First-principles data

According to PBEsol, NiCoGeSi [P2₁/m, #11] ((010)-plane biaxial strain: -1%) has a D(E) averaged from about 0.2 eV below to about 0.2 eV above EF of 0.359 states/eV per atom, an energy relative to the unstrained structure of 1.096 meV atom⁻¹ and a mean in-plane stress σ∥ (positive = tensile) of -1.263 GPa.